{"compound": "B20 RhGe", "space_group": "P213", "method": "r²SCAN", "average Bader charge of Rh [e]": -0.43, "average Bader charge of Ge [e]": 0.43}
{"compound": "VTiP₂", "space_group": "P3̄m1, #164", "method": "r²SCAN", "average Bader charge of Ti [e]": 1.52, "average Bader charge of V [e]": 1.25, "average Bader charge of P [e]": -1.38}
{"compound": "Rb₃AsBr₆", "space_group": "P2₁/c, #14", "method": "r²SCAN+rVV10", "average Bader charge of Rb [e]": 0.85, "average Bader charge of As [e]": 1.10, "average Bader charge of Br [e]": -0.61}
{"compound": "SnNa₄O₄", "space_group": "P1̄, #2", "method": "r²SCAN", "average Bader charge of Na [e]": 0.86, "average Bader charge of Sn [e]": 2.24, "average Bader charge of O [e]": -1.42}
{"compound": "ordered MnAs₀.₂₅P₀.₇₅", "space_group": "Pmm2, #25", "method": "r²SCAN", "average Bader charge of Mn [e]": 0.92, "average Bader charge of As [e]": -0.73, "average Bader charge of P [e]": -0.98}
{"compound": "BaGe₇P₁₂", "space_group": "R3̄, #148", "method": "r²SCAN", "average Bader charge of Ba [e]": 1.52, "average Bader charge of Ge [e]": 0.57, "average Bader charge of P [e]": -0.46}
{"compound": "AgC₄O₂Br₂", "space_group": "P2₁/c, #14", "method": "r²SCAN+rVV10", "average Bader charge of Ag [e]": 0.66, "average Bader charge of C [e]": 0.45, "average Bader charge of O [e]": -1.22, "average Bader charge of Br [e]": -0.01}
{"compound": "PtTe", "space_group": "R3̄m, #166", "method": "r²SCAN+rVV10", "average Bader charge of Pt [e]": -0.38, "average Bader charge of Te [e]": 0.38}
{"compound": "C12H15F3N4O2Sn", "space_group": "P-1", "method": "r²SCAN+rVV10", "average Bader charge of Sn [e]": 2.69, "average Bader charge of C [e]": 0.36, "average Bader charge of O [e]": -1.24, "average Bader charge of N [e]": -0.88, "average Bader charge of H [e]": 0.09, "average Bader charge of F [e]": -0.76}
{"compound": "Ga₅Mo", "space_group": "P6₃22, #182", "method": "r²SCAN", "average Bader charge of Mo [e]": 0.14, "average Bader charge of Ga [e]": -0.03}
{"compound": "Sn₄Ag₃PdSr₂", "space_group": "P4̄m2, #115", "method": "r²SCAN", "average Bader charge of Sr [e]": 1.43, "average Bader charge of Pd [e]": -0.78, "average Bader charge of Ag [e]": -0.58, "average Bader charge of Sn [e]": -0.09}
{"compound": "SrPdP₂O₈", "space_group": "C2/c, #15", "method": "r²SCAN", "average Bader charge of Sr [e]": 1.73, "average Bader charge of Pd [e]": 1.68, "average Bader charge of P [e]": 3.86, "average Bader charge of O [e]": -1.39}
{"compound": "Mg(N₃)₂·6H₂O", "space_group": "Fmmm, #69", "method": "r²SCAN+rVV10", "average Bader charge of Mg [e]": 1.79, "average Bader charge of O [e]": -1.29, "average Bader charge of N [e]": -0.26, "average Bader charge of H [e]": 0.63}
{"compound": "RuH", "space_group": "Fm3̄m, #225", "method": "r²SCAN", "average Bader charge of Ru [e]": 0.18, "average Bader charge of H [e]": -0.18}
{"compound": "ordered Hg₀.₈Cd₀.₂Te₀.₂Se₀.₈", "space_group": "I4̄m2, #119", "method": "r²SCAN+rVV10", "average Bader charge of Hg [e]": 0.36, "average Bader charge of Cd [e]": 0.81, "average Bader charge of Te [e]": -0.15, "average Bader charge of Se [e]": -0.53}
{"compound": "Co5(P2O7)4", "space_group": "P-1", "method": "r²SCAN+U", "average Bader charge of Co [e]": 1.83, "average Bader charge of P [e]": 3.88, "average Bader charge of O [e]": -1.44}
{"compound": "La₂SiCl₂", "space_group": "P3̄m1, #164", "method": "r²SCAN+rVV10", "average Bader charge of La [e]": 1.73, "average Bader charge of Si [e]": -1.88, "average Bader charge of Cl [e]": -0.79}
{"compound": "Zn₂Cu₃V", "space_group": "P4/mmm, #123", "method": "r²SCAN", "average Bader charge of V [e]": 0.75, "average Bader charge of Cu [e]": -0.34, "average Bader charge of Zn [e]": 0.14}
{"compound": "ordered K₀.₅Na₀.₅InBr₃", "space_group": "R3, #146", "method": "r²SCAN+rVV10", "average Bader charge of K [e]": 0.85, "average Bader charge of Na [e]": 0.89, "average Bader charge of In [e]": 1.14, "average Bader charge of Br [e]": -0.67}
{"compound": "monoclinic CrI₃", "method": "r²SCAN+U+rVV10", "average Bader charge of Cr [e]": 1.24, "average Bader charge of I [e]": -0.41}
{"compound": "In₇Rh₅", "space_group": "I4mm, #107", "method": "r²SCAN", "average Bader charge of Rh [e]": -0.74, "average Bader charge of In [e]": 0.53}
{"compound": "Ba₆Ge₅N₂", "space_group": "Pmmn, #59", "method": "r²SCAN", "average Bader charge of Ba [e]": 1.24, "average Bader charge of Ge [e]": -0.79, "average Bader charge of N [e]": -1.72}
{"compound": "Pd₂Ni₂TiHf₂As₄", "space_group": "Pm, #6", "method": "r²SCAN", "average Bader charge of Hf [e]": 1.74, "average Bader charge of Ti [e]": 1.42, "average Bader charge of Ni [e]": -0.15, "average Bader charge of Pd [e]": -0.46, "average Bader charge of As [e]": -0.92}
{"compound": "Ag₃MgAs₂O₈", "space_group": "P1, #1", "method": "r²SCAN", "average Bader charge of Ag [e]": 0.81, "average Bader charge of Mg [e]": 1.77, "average Bader charge of As [e]": 2.77, "average Bader charge of O [e]": -1.22}
{"compound": "CaSr₄Si₃", "space_group": "I4/mcm, #140", "method": "r²SCAN", "average Bader charge of Sr [e]": 1.27, "average Bader charge of Ca [e]": 1.30, "average Bader charge of Si [e]": -2.13}
{"compound": "In₅RhTb", "space_group": "P4/mmm, #123", "method": "r²SCAN", "average Bader charge of Tb [e]": 1.35, "average Bader charge of Rh [e]": -0.99, "average Bader charge of In [e]": -0.07}
{"compound": "LuPtGe", "space_group": "Pnma", "method": "r²SCAN", "average Bader charge of Lu [e]": 1.75, "average Bader charge of Pt [e]": -1.57, "average Bader charge of Ge [e]": -0.17}
{"compound": "TaMnMgO₆", "space_group": "P4₂nm, #102", "method": "r²SCAN+U", "average Bader charge of Mg [e]": 1.77, "average Bader charge of Mn [e]": 2.09, "average Bader charge of Ta [e]": 3.03, "average Bader charge of O [e]": -1.15}
{"compound": "Tb7NiI12", "space_group": "R-3", "method": "r²SCAN+rVV10", "average Bader charge of Tb [e]": 1.59, "average Bader charge of Ni [e]": -2.71, "average Bader charge of I [e]": -0.70}
{"compound": "Y3NiIr2In3", "space_group": "P-62m", "method": "r²SCAN", "average Bader charge of Y [e]": 1.68, "average Bader charge of Ni [e]": -0.92, "average Bader charge of Ir [e]": -1.92, "average Bader charge of In [e]": -0.09}
{"compound": "InTi₆Hf", "space_group": "Amm2, #38", "method": "r²SCAN", "average Bader charge of Hf [e]": -0.32, "average Bader charge of Ti [e]": 0.28, "average Bader charge of In [e]": -1.34}
{"compound": "UIn₂Br₄F₂", "space_group": "C2/m, #12", "method": "r²SCAN+rVV10", "average Bader charge of In [e]": 0.78, "average Bader charge of U [e]": 2.47, "average Bader charge of Br [e]": -0.66, "average Bader charge of F [e]": -0.69}